Relaxed structures from a DFT study of Mg on Al's site at the Sb core of the 30° Shockley partial in AlSb (F-43m)

They can include metastable forms and reference structures, such as a clean host or a free molecule. Learned potentials proposed many of the starting structures, and made any amorphous part.

The defect in the dipole's cell (Al287MgSb288, charge -2, net moment 1 μB), relaxed in r2SCAN:
576
Lattice="23.3494 -21.4254 1.0394 22.1577 21.4254 -0.9375 0 0 17.4789" pbc="T T T"
Sb 13.609 10.248 -0.409
Al 16.15 11.129 -0.268
Al 31.296 11.143 -0.32
Sb 18.721 6.672 -0.223
Sb 26.309 6.67 -0.18
Al 21.249 7.555 -0.181
Al 28.823 7.557 -0.235
Sb 21.226 10.232 -0.192
Sb 28.791 10.227 -0.235
Al 23.751 11.121 -0.182
Sb 16.181 13.812 -0.236
Al 18.72 14.696 -0.154
Al 26.274 14.689 -0.167
Al 26.381 3.998 -0.122
Sb 23.754 13.796 -0.139
Sb 18.786 17.373 -0.058
Sb 26.298 17.362 -0.078
Al 16.535 0.416 0.046
Al 21.324 18.281 -0.026
Sb 14.115 -0.558 0.129
Al 29.268 -3.115 0.249
Al 14.166 -3.188 0.325
Sb 34.464 -3.905 0.414
Al 11.69 -6.86 0.512
Al 34.444 -6.61 0.519
Sb 11.719 -4.239 0.53
Sb 9.138 -7.632 0.657
Al 6.648 -3.151 0.797
Al 37.025 -3.063 0.911
Sb 6.651 -0.464 1.019
Al 4.218 0.485 1.085
Sb 44.873 -0.463 1.181
Al 42.383 0.447 1.24
Sb 4.602 3.143 1.33
Sb 37.192 -0.404 1.37
Al 7.184 4 1.401
Sb 7.237 6.687 1.498
Al 37.578 4.08 1.621
Sb 37.621 6.74 1.662
Al 9.788 7.556 1.689
Sb 12.429 3.043 1.777
Sb 35.07 3.261 1.812
Sb 14.903 6.667 1.849
Al 32.586 7.621 1.81
Sb 32.569 10.278 1.84
Al 12.342 11.172 1.752
Al 14.953 3.98 1.919
Sb 30.093 6.68 1.941
Al 17.437 7.557 1.947
Sb 17.426 10.239 1.929
Sb 20.071 3.111 2.048
Al 30.156 4.005 2.004
Sb 22.525 6.671 2.011
Al 25.044 7.557 2.006
Sb 25.013 10.23 1.999
Al 19.958 11.125 1.991
Al 27.532 11.117 1.958
Sb 19.976 13.803 2.034
Sb 27.524 13.785 1.999
Sb 10.421 -0.689 2.08
Sb 32.741 -0.449 2.118
Sb 27.651 3.109 2.066
Al 22.589 3.997 2.07
Al 22.504 14.696 2.056
Al 25.079 18.281 2.132
Sb 25.305 -0.458 2.213
Al 12.838 0.402 2.212
Al 20.261 0.442 2.23
Al 27.812 0.438 2.177
Sb 22.554 17.372 2.152
Sb 17.773 -0.457 2.264
Sb 20.394 -18.298 2.4
Al 22.916 -17.391 2.365
Sb 22.991 -14.715 2.444
Al 22.992 -6.688 2.445
Sb 22.931 -4.016 2.369
Al 17.885 -3.129 2.397
Al 25.45 -3.128 2.375
Al 17.974 -13.806 2.508
Al 25.521 -13.824 2.454
Sb 17.98 -11.138 2.535
Sb 25.547 -11.146 2.481
Al 28.081 -10.26 2.529
Al 20.496 -10.249 2.484
Sb 20.474 -7.578 2.463
Sb 28.073 -7.581 2.497
Sb 15.402 -4.072 2.507
Sb 30.564 -4.007 2.476
Al 33.09 -3.073 2.529
Al 15.437 -6.731 2.556
Al 30.605 -6.685 2.576
Al 35.054 0.722 2.62
Sb 33.161 -11.17 2.683
Al 12.942 -10.3 2.677
Sb 12.935 -7.648 2.71
Sb 35.714 -7.553 2.736
Al 10.414 -3.301 2.654
Al 7.88 -6.753 2.859
Sb 7.889 -4.095 2.931
Al 38.264 -6.7 2.979
Sb 38.322 -4.021 3.072
Al 8.152 0.432 3.073
Al 40.885 -3.144 3.176
Sb 3.035 -0.462 3.264
Al 0.557 0.459 3.316
Sb 41.143 -0.475 3.41
Al 38.648 0.399 3.51
Sb 8.499 3.074 3.574
Sb 38.798 3.1 3.756
Al 11.089 3.898 3.906
Sb 11.072 6.611 3.893
Al 36.368 7.614 3.869
Al 33.867 4.183 4.008
Sb 33.828 6.821 4.002
Al 13.606 7.545 4.011
Sb 13.61 10.245 3.961
Al 31.312 11.146 4.046
Sb 18.722 6.673 4.148
Al 28.832 7.572 4.131
Sb 28.799 10.242 4.133
Al 16.149 11.133 4.103
Sb 16.172 13.819 4.138
Sb 16.256 3.105 4.151
Sb 31.424 3.11 4.176
Al 18.784 3.994 4.216
Al 26.382 4 4.244
Sb 26.318 6.674 4.188
Al 21.25 7.558 4.189
Sb 21.23 10.235 4.177
Al 23.756 11.127 4.187
Sb 23.768 13.804 4.228
Al 18.713 14.697 4.222
Al 26.292 14.701 4.201
Al 31.521 0.415 4.327
Sb 23.872 3.109 4.266
Sb 18.771 17.374 4.325
Sb 26.342 17.378 4.283
Sb 21.547 -0.455 4.412
Sb 29.022 -0.457 4.406
Al 16.446 0.435 4.406
Al 24.044 0.438 4.392
Al 21.309 18.28 4.352
Sb 24.157 -18.289 4.545
Al 21.663 -3.126 4.547
Sb 13.942 -0.48 4.494
Al 19.142 -17.401 4.602
Al 26.7 -17.387 4.561
Sb 26.779 -14.709 4.644
Al 21.733 -13.824 4.638
Sb 24.261 -7.581 4.639
Sb 19.157 -4.022 4.583
Sb 26.732 -4.022 4.583
Al 29.255 -3.119 4.625
Sb 19.214 -14.723 4.676
Al 29.324 -13.83 4.712
Sb 21.752 -11.147 4.666
Sb 29.359 -11.143 4.727
Al 16.725 -10.263 4.737
Al 24.276 -10.257 4.663
Sb 16.707 -7.6 4.729
Al 19.212 -6.692 4.652
Al 26.788 -6.696 4.667
Al 14.112 -3.149 4.66
Sb 14.215 -11.159 4.839
Al 31.899 -10.249 4.843
Sb 31.914 -7.552 4.786
Sb 34.481 -3.904 4.778
Al 11.65 -6.718 4.88
Al 34.45 -6.611 4.885
Sb 11.618 -4.045 4.898
Sb 9.14 -7.616 5.027
Al 6.712 -3.148 5.162
Al 35.112 0.721 5.235
Al 37.064 -3.098 5.261
Sb 6.921 -0.466 5.292
Al 4.413 0.453 5.392
Sb 44.808 -0.463 5.584
Sb 37.423 -0.472 5.721
Al 42.315 0.448 5.652
Sb 4.635 3.128 5.686
Al 7.205 3.987 5.759
Sb 7.249 6.677 5.853
Al 37.603 4.083 5.96
Sb 37.629 6.742 6.031
Al 9.801 7.538 6.049
Sb 35.113 3.237 6.136
Al 12.342 11.171 6.121
Sb 12.41 3.055 6.173
Sb 14.901 6.665 6.225
Al 32.58 7.637 6.213
Sb 32.568 10.293 6.225
Al 14.947 3.976 6.306
Al 30.146 4.013 6.342
Sb 30.089 6.688 6.311
Al 17.437 7.557 6.319
Sb 17.428 10.238 6.296
Al 27.534 11.121 6.329
Sb 20.08 3.113 6.421
Sb 27.643 3.112 6.436
Al 22.598 3.998 6.442
Sb 22.528 6.672 6.38
Al 25.048 7.559 6.372
Sb 25.015 10.232 6.368
Al 19.962 11.124 6.359
Sb 19.984 13.802 6.399
Sb 27.527 13.789 6.373
Al 22.513 14.699 6.422
Sb 32.958 -0.389 6.472
Sb 22.575 17.375 6.511
Al 25.103 18.289 6.489
Sb 17.764 -0.455 6.584
Sb 25.282 -0.461 6.603
Al 20.258 0.442 6.568
Al 27.776 0.439 6.578
Al 22.906 -17.391 6.74
Sb 22.931 -4.019 6.747
Al 25.447 -3.131 6.75
Al 12.659 0.413 6.656
Sb 20.38 -18.298 6.776
Sb 22.986 -14.714 6.817
Al 25.515 -13.817 6.827
Sb 20.474 -7.579 6.84
Al 22.992 -6.691 6.82
Sb 15.378 -4.037 6.843
Sb 30.588 -3.982 6.839
Al 17.876 -3.127 6.752
Al 17.981 -13.808 6.878
Sb 17.985 -11.142 6.912
Sb 25.548 -11.139 6.852
Al 28.082 -10.252 6.9
Al 20.498 -10.25 6.858
Sb 28.082 -7.57 6.866
Al 15.429 -6.705 6.907
Al 30.615 -6.665 6.942
Al 33.12 -3.038 6.886
Sb 33.166 -11.184 7.046
Al 12.939 -10.281 7.026
Sb 12.927 -7.625 7.031
Sb 35.71 -7.554 7.108
Al 7.881 -6.742 7.236
Al 10.397 -3.232 7.159
Sb 7.886 -4.086 7.33
Al 38.257 -6.698 7.36
Sb 38.304 -4.016 7.469
Al 40.864 -3.135 7.558
Sb 10.432 -0.639 7.588
Sb 3.123 -0.453 7.561
Al 0.628 0.455 7.637
Al 8.063 0.453 7.57
Sb 41.048 -0.458 7.831
Al 38.546 0.475 7.969
Sb 8.473 3.098 7.962
Sb 38.783 3.149 8.14
Al 36.364 7.62 8.234
Al 11.073 3.902 8.304
Sb 11.067 6.615 8.269
Sb 13.611 10.248 8.33
Al 33.865 4.062 8.351
Sb 33.853 6.732 8.359
Al 13.602 7.548 8.385
Al 31.299 11.159 8.419
Sb 16.27 3.106 8.525
Sb 31.389 3.138 8.534
Sb 18.728 6.68 8.519
Al 28.826 7.564 8.504
Sb 21.232 10.239 8.548
Sb 28.795 10.235 8.504
Al 16.152 11.129 8.471
Sb 16.183 13.812 8.503
Al 31.606 0.476 8.615
Sb 23.871 3.108 8.64
Al 18.789 4.003 8.587
Al 26.383 4.001 8.618
Sb 26.311 6.674 8.56
Al 21.255 7.563 8.559
Al 23.757 11.129 8.557
Sb 23.765 13.805 8.6
Al 18.723 14.697 8.585
Al 26.286 14.704 8.572
Sb 29.099 -0.447 8.743
Sb 18.792 17.374 8.681
Sb 26.326 17.378 8.659
Al 21.332 18.281 8.712
Sb 14.061 -0.469 8.796
Sb 21.509 -0.454 8.78
Al 16.53 0.437 8.767
Al 24.011 0.436 8.768
Sb 24.174 -18.291 8.904
Al 26.715 -17.393 8.916
Sb 19.137 -4.017 8.949
Al 21.646 -3.125 8.915
Al 19.144 -17.396 8.982
Sb 26.786 -14.713 9.003
Al 21.733 -13.822 9.011
Sb 21.757 -11.146 9.038
Al 24.281 -10.254 9.035
Sb 24.268 -7.578 9.01
Al 19.198 -6.688 9.02
Al 26.795 -6.69 9.036
Sb 26.743 -4.014 8.952
Al 14.119 -3.144 9.029
Al 29.269 -3.114 8.989
Sb 19.215 -14.719 9.052
Al 29.331 -13.838 9.071
Sb 29.36 -11.149 9.091
Al 16.712 -10.257 9.101
Sb 16.687 -7.59 9.088
Sb 14.194 -11.139 9.208
Al 31.897 -10.247 9.2
Sb 31.91 -7.551 9.151
Sb 34.463 -3.905 9.152
Al 11.688 -6.807 9.257
Al 34.444 -6.61 9.256
Sb 11.679 -4.179 9.273
Sb 9.144 -7.614 9.398
Al 6.68 -3.12 9.542
Al 37.024 -3.064 9.65
Sb 6.772 -0.436 9.74
Al 4.305 0.468 9.8
Sb 44.89 -0.463 9.919
Al 42.395 0.446 9.98
Sb 37.189 -0.404 10.111
Sb 4.614 3.138 10.063
Al 7.188 4 10.143
Sb 7.241 6.689 10.229
Al 37.577 4.081 10.36
Sb 37.621 6.741 10.4
Al 9.787 7.57 10.407
Sb 12.427 3.056 10.546
Al 32.586 7.628 10.548
Al 12.344 11.177 10.488
Sb 35.07 3.261 10.551
Sb 14.907 6.674 10.593
Sb 32.57 10.286 10.578
Al 14.95 3.987 10.675
Al 30.156 4.008 10.744
Sb 30.094 6.684 10.68
Al 17.44 7.563 10.69
Al 25.046 7.561 10.745
Sb 17.429 10.244 10.669
Sb 25.016 10.233 10.738
Al 19.962 11.129 10.73
Al 27.534 11.124 10.698
Sb 27.529 13.793 10.74
Sb 20.074 3.114 10.795
Sb 27.651 3.111 10.806
Al 22.592 3.999 10.813
Sb 22.527 6.673 10.751
Sb 19.981 13.807 10.772
Al 22.51 14.701 10.794
Sb 10.387 -0.642 10.898
Sb 32.74 -0.45 10.857
Al 27.812 0.439 10.917
Sb 22.566 17.376 10.889
Al 25.094 18.287 10.868
Sb 17.759 -0.451 10.987
Sb 25.304 -0.457 10.954
Al 12.792 0.404 10.966
Al 20.25 0.443 10.955
Sb 20.4 -18.299 11.14
Al 22.921 -17.394 11.103
Sb 22.93 -4.015 11.109
Al 17.868 -3.123 11.13
Al 25.449 -3.128 11.115
Sb 22.995 -14.717 11.184
Al 17.974 -13.805 11.249
Al 25.524 -13.826 11.193
Sb 25.549 -11.147 11.221
Al 20.496 -10.248 11.224
Sb 20.473 -7.576 11.203
Sb 28.074 -7.582 11.236
Al 22.991 -6.687 11.185
Sb 15.373 -4.041 11.216
Sb 30.564 -4.008 11.215
Sb 17.98 -11.137 11.275
Al 28.083 -10.262 11.267
Al 15.424 -6.704 11.279
Al 30.606 -6.685 11.314
Al 33.09 -3.074 11.269
Sb 33.162 -11.16 11.408
Al 12.936 -10.269 11.42
Al 10.406 -3.214 11.435
Al 35.053 0.723 11.36
Sb 12.919 -7.61 11.46
Sb 35.716 -7.549 11.473
Al 7.882 -6.736 11.602
Al 38.266 -6.698 11.717
Sb 7.898 -4.08 11.68
Sb 38.324 -4.019 11.81
Al 40.888 -3.143 11.913
Al 8.204 0.444 11.895
Sb 3.086 -0.456 11.986
Al 0.595 0.455 12.046
Sb 41.145 -0.474 12.145
Al 38.65 0.4 12.247
Sb 8.494 3.102 12.323
Sb 38.801 3.1 12.493
Al 11.072 3.969 12.645
Sb 11.062 6.664 12.614
Al 36.367 7.617 12.603
Al 33.867 4.184 12.747
Sb 33.828 6.822 12.739
Sb 13.613 10.258 12.699
Al 13.606 7.56 12.752
Al 16.152 11.14 12.842
Al 31.313 11.151 12.785
Sb 16.25 3.103 12.898
Sb 31.424 3.11 12.915
Sb 18.722 6.675 12.889
Sb 26.318 6.674 12.927
Al 21.249 7.559 12.929
Al 28.832 7.573 12.87
Sb 21.23 10.237 12.916
Sb 28.8 10.244 12.872
Al 23.755 11.128 12.926
Sb 16.175 13.825 12.877
Al 26.289 14.702 12.94
Sb 23.871 3.109 13.007
Al 18.773 3.996 12.959
Al 26.381 4 12.985
Sb 23.767 13.804 12.968
Al 18.716 14.701 12.96
Sb 26.338 17.379 13.028
Sb 21.533 -0.453 13.145
Sb 29.022 -0.458 13.146
Al 16.431 0.424 13.135
Al 24.034 0.437 13.128
Al 31.52 0.414 13.067
Sb 18.774 17.377 13.062
Al 21.312 18.282 13.086
Sb 13.956 -0.468 13.199
Sb 24.165 -18.291 13.282
Al 19.145 -17.401 13.34
Al 26.707 -17.391 13.295
Sb 19.146 -4.017 13.315
Sb 26.732 -4.023 13.322
Al 21.654 -3.124 13.282
Sb 19.216 -14.722 13.415
Sb 26.785 -14.712 13.381
Al 21.735 -13.824 13.376
Al 29.329 -13.83 13.448
Sb 21.753 -11.147 13.405
Al 24.278 -10.257 13.402
Sb 24.261 -7.581 13.378
Al 19.207 -6.687 13.388
Al 26.789 -6.697 13.406
Al 14.109 -3.11 13.386
Al 29.255 -3.12 13.365
Sb 29.361 -11.143 13.465
Al 16.722 -10.251 13.469
Sb 16.698 -7.586 13.454
Sb 31.916 -7.553 13.524
Sb 34.482 -3.904 13.517
Sb 14.214 -11.155 13.57
Al 31.901 -10.249 13.578
Al 11.641 -6.672 13.644
Al 34.451 -6.61 13.624
Sb 11.603 -3.991 13.683
Sb 9.142 -7.612 13.766
Al 6.708 -3.149 13.906
Al 37.065 -3.098 13.999
Al 35.112 0.722 13.974
Sb 6.911 -0.468 14.071
Al 4.41 0.454 14.156
Sb 44.819 -0.461 14.308
Al 42.323 0.448 14.383
Sb 4.63 3.13 14.429
Sb 37.424 -0.471 14.458
Al 7.196 3.999 14.501
Sb 7.248 6.687 14.597
Al 37.604 4.082 14.696
Sb 37.63 6.742 14.765
Al 9.798 7.552 14.789
Sb 12.358 3.128 14.859
Sb 35.113 3.237 14.875
Al 12.343 11.175 14.861
Al 14.895 3.985 15.028
Sb 14.904 6.675 14.963
Sb 30.088 6.686 15.049
Al 32.58 7.634 14.952
Sb 17.429 10.244 15.036
Sb 32.568 10.289 14.962
Al 30.146 4.011 15.081
Sb 22.524 6.669 15.119
Al 17.435 7.563 15.058
Al 25.044 7.554 15.112
Sb 25.009 10.225 15.107
Al 19.962 11.126 15.099
Al 27.527 11.109 15.069
Sb 19.982 13.803 15.138
Sb 27.513 13.776 15.114
Sb 32.958 -0.389 15.211
Sb 20.074 3.11 15.16
Sb 27.643 3.11 15.175
Al 22.591 3.994 15.181
Al 22.51 14.698 15.161
Al 25.09 18.287 15.229
Sb 17.758 -0.456 15.322
Sb 25.275 -0.462 15.34
Al 20.249 0.438 15.309
Al 27.771 0.437 15.316
Sb 22.565 17.374 15.251
Sb 20.383 -18.298 15.513
Al 22.909 -17.392 15.476
Sb 22.926 -4.017 15.482
Al 17.871 -3.125 15.491
Al 25.443 -3.131 15.487
Mg 12.622 0.426 15.467
Sb 22.989 -14.714 15.554
Al 17.981 -13.804 15.613
Al 25.519 -13.818 15.564
Sb 17.982 -11.136 15.645
Sb 25.55 -11.14 15.59
Al 28.085 -10.253 15.639
Al 20.497 -10.247 15.594
Sb 20.471 -7.576 15.576
Sb 28.083 -7.572 15.605
Al 15.431 -6.7 15.641
Al 22.989 -6.689 15.557
Sb 15.375 -4.036 15.569
Sb 30.589 -3.985 15.579
Al 33.121 -3.039 15.626
Al 30.617 -6.669 15.682
Sb 33.165 -11.173 15.788
Al 12.94 -10.29 15.759
Sb 12.933 -7.637 15.761
Sb 35.711 -7.55 15.848
Al 7.867 -6.769 15.974
Al 10.358 -3.248 15.982
Al 38.258 -6.696 16.099
Sb 7.858 -4.119 16.075
Sb 38.304 -4.014 16.208
Al 40.865 -3.134 16.296
Sb 3.094 -0.453 16.307
Al 7.959 0.443 16.385
Al 0.607 0.457 16.377
Sb 41.05 -0.457 16.563
Sb 10.308 -0.667 16.664
Al 38.547 0.476 16.705
Sb 8.451 3.092 16.704
Sb 38.782 3.15 16.878
Al 11.059 3.923 17.002
Sb 11.053 6.631 17.02
Al 36.366 7.611 16.97
Al 33.865 4.06 17.09
Sb 33.853 6.729 17.098
Al 13.597 7.548 17.119
Sb 16.247 3.087 17.244
Sb 31.389 3.136 17.273
Al 18.768 3.992 17.319
Al 31.605 0.474 17.354
Sb 23.869 3.105 17.378
Sb 21.505 -0.455 17.522
Sb 29.098 -0.448 17.481
Al 24.007 0.433 17.509
Sb 24.168 -18.29 17.645
Al 19.143 -17.394 17.718
Al 26.709 -17.39 17.656
Sb 26.785 -14.711 17.744
Al 21.733 -13.821 17.748
Sb 24.267 -7.578 17.747
Sb 19.138 -4.018 17.686
Sb 26.741 -4.014 17.689
Al 21.646 -3.125 17.654
Sb 19.214 -14.716 17.788
Al 29.331 -13.836 17.815
Sb 21.756 -11.145 17.775
Sb 29.36 -11.148 17.835
Al 16.713 -10.257 17.838
Al 24.28 -10.254 17.772
Sb 16.688 -7.589 17.825
Al 19.199 -6.689 17.76
Al 26.794 -6.69 17.774
Sb 14.199 -11.15 17.94
Al 31.899 -10.251 17.948
Sb 31.911 -7.554 17.895
